Simulation summary

According to r2SCAN meta-GGA, orthorhombic VRu3Si2 (Cmcm, no. 63) (element: Ru) has a site-to-site spread (max − min) in ⁹⁹Ru Mössbauer isomer shift of 0.05 mm/s and a nuclear quadrupole coupling of Ru-99 of 0.15 mm/s.